## AlLiS2 in No. 47
PBEsol results
formation energy per atom: -0.89 eV/atom

## CHfMoN in No. 123
revPBE results
remark: doubtful: it includes the strain energy of another functional's geometry
formation energy per atom: -0.51 eV/atom

## BrCsF6 in No. 148
PBEsol results
formation energy per atom: -1.63 eV/atom

## Au4P4PbSn in No. 38
vdW-DF2 results
formation energy per atom: -0.04 eV/atom

## PbS6TaV, 2D sheet
MACE-MPA-0 (machine-learned potential) results
formation energy per atom: -0.63 eV/atom

## HNaO in No. 57
SevenNet-0 (machine-learned potential) results
formation energy per atom: -1.35 eV/atom
expt.: HNaO (α, Cmcm): formation enthalpy -426.6 kJ/mol (298 K)

## CaGeO6Sn2 in No. 123
MACE-MPA-0 (machine-learned potential) results
formation energy per atom: -1.67 eV/atom

## HfSiTe in No. 129
PET-OMAD-S (machine-learned potential) results
remark: doubtful: it includes the strain energy of another functional's geometry
formation energy per atom: -0.77 eV/atom